AM05 gives Ga$_{2}$SbS$_{4}$ (I4/m, no. 87) (remark: doubtful: it includes the strain energy of another functional's geometry) an E$_{f}$ of -0.41 eV atom⁻¹. WC gives La$_{2}$AgSi$_{2}$ (C2/m, no. 12) an E$_{f}$ of -0.63 eV atom⁻¹. DFT (PBEsol) gives RuCo$_{2}$Ni (P4/mmm, no. 123) an E$_{f}$ of 0.15 eV atom⁻¹. rev-vdW-DF2 gives a sheet of HfSbS$_{4}$ (C2/m, no. 12) (1 layer) (remark: doubtful: it includes the strain energy of another functional's geometry) an E$_{f}$ of -0.89 eV atom⁻¹. DFT (PBEsol) predicts that Be$_{4}$Si$_{3}$CN$_{8}$ (C2, no. 5) has an E$_{f}$ of -1.11 eV atom⁻¹. DFT (PBEsol) gives Ti$_{3}$VN$_{2}$ (Imma, no. 74) an E$_{f}$ of -1.38 eV atom⁻¹. DFT (PBEsol) predicts that YBi2ScO6 (P1) has an E$_{f}$ of -2.45 eV atom⁻¹. DFT (r2SCAN) predicts that Mg2Zn6SeS3Te4 (Fmm2) has an E$_{f}$ of -0.84 eV atom⁻¹. DFT-LDA gives scheelite-type SrMoO$_{4}$ (I4$_{1}$/a, no. 88) an E$_{f}$ of -2.96 eV atom⁻¹. As measured, it has a formation enthalpy of -2.6966 eV/atom (298 K). PET-MAD-S 1.6 (machine-learned potential) predicts that V$_{2}$Mo$_{2}$C$_{3}$ (C2/m, no. 12) has an E$_{f}$ of -0.40 eV atom⁻¹. PBEsol+D3 predicts that a sheet of SnGeSb$_{4}$Te$_{8}$ (Pm, no. 6) (1 layer) (remark: doubtful: it includes the strain energy of another functional's geometry) has an E$_{f}$ of -0.05 eV atom⁻¹. MACE-MPA-0 (machine-learned potential) predicts that MnRuCoSi (F-43m) has an E$_{f}$ of -0.42 eV atom⁻¹. DFT (PBEsol) gives Sr$_{3}$In$_{2}$As$_{4}$ (C2/m, no. 12) an E$_{f}$ of -0.80 eV atom⁻¹. TPSS gives Ti$_{4}$CrWGa$_{4}$ (P4/m, no. 83) (remark: doubtful: it includes the strain energy of another functional's geometry) an E$_{f}$ of -0.32 eV atom⁻¹. optB88-vdW predicts that HfBiTe (R$\bar{3}$m, no. 166) (remark: doubtful: it includes the strain energy of another functional's geometry) has an E$_{f}$ of -0.38 eV atom⁻¹. MACE-MPA-0 (machine-learned potential) gives Hf$_{6}$MnAsP (P$\bar{6}$, no. 174) an E$_{f}$ of -0.67 eV atom⁻¹. DFT (PBEsol) gives Cd$_{8}$SeTe$_{7}$ (R3m, no. 160) an E$_{f}$ of -0.40 eV atom⁻¹. WC predicts that Cu4MnNiGe2S8 (Amm2) (remark: doubtful: it includes the strain energy of another functional's geometry) has an E$_{f}$ of -0.42 eV atom⁻¹. DFT (r2SCAN) gives Ag$_{3}$Zn$_{3}$Al$_{2}$ (C2/m, no. 12) an E$_{f}$ of 0.01 eV atom⁻¹. DFT (PBEsol) gives Ca$_{2}$Ni$_{3}$O$_{8}$ (C2/m, no. 12) an E$_{f}$ of -1.54 eV atom⁻¹. DFT (r2SCAN) predicts that MoCr$_{8}$ (I4/mmm, no. 139) (remark: doubtful: a missing or small moment may come from starting with too little spin, or none) has an E$_{f}$ of 0.27 eV atom⁻¹. DFT (r2SCAN) predicts that Rb2LiAlF6 (P-3m1) has an E$_{f}$ of -3.45 eV atom⁻¹. DFT-LDA predicts that HfTiNi$_{2}$ (P2$_{1}$/m, no. 11) (remark: doubtful: it includes the strain energy of another functional's geometry) has an E$_{f}$ of -0.47 eV atom⁻¹. r²SCAN-L gives TiMo$_{2}$Ga$_{2}$ (P4/mbm, no. 127) (remark: doubtful: it includes the strain energy of another functional's geometry) an E$_{f}$ of -0.23 eV atom⁻¹. optB88-vdW predicts that RhAuGa$_{3}$ (C2/m, no. 12) (remark: doubtful: it includes the strain energy of another functional's geometry) has an E$_{f}$ of -0.27 eV atom⁻¹. DFT (r2SCAN) predicts that Ca6CuPdGa6Sn4 (P-62m) has an E$_{f}$ of -0.55 eV atom⁻¹. mBEEF gives Li$_{2}$TlCl$_{3}$ (Immm, no. 71) (remark: doubtful: it includes the strain energy of another functional's geometry) an E$_{f}$ of -1.76 eV atom⁻¹. DFT (r2SCAN) predicts that KNa$_{3}$Nb$_{4}$O$_{12}$ (Im$\bar{3}$m, no. 229) has an E$_{f}$ of -2.78 eV atom⁻¹. hybrid DFT (HSE06) gives ScPd2Cu (I4/mmm) (remark: doubtful: it includes the strain energy of another functional's geometry) an E$_{f}$ of -0.84 eV atom⁻¹. DFT-LDA predicts that YHf$_{4}$Ru$_{5}$ (P4/mmm, no. 123) (remark: doubtful: it includes the strain energy of another functional's geometry) has an E$_{f}$ of -0.71 eV atom⁻¹. DFT (r2SCAN) predicts that TiNbSe$_{4}$ (C2/m, no. 12) (remark: doubtful: it includes the strain energy of another functional's geometry) has an E$_{f}$ of -0.87 eV atom⁻¹. hybrid DFT (HSE06) predicts that In$_{2}$Ga$_{3}$As$_{2}$Sb$_{3}$ (Imm2, no. 44) (remark: doubtful: it includes the strain energy of another functional's geometry) has an E$_{f}$ of -0.28 eV atom⁻¹.